First-principles data

SCAN run on Hg₂Pb₂Se₃Te (space group No. 42) (remark: doubtful: the gap is so narrow that the bands may be inverted) finished: hole effective mass (harmonic mean over directions) = 0.798 m0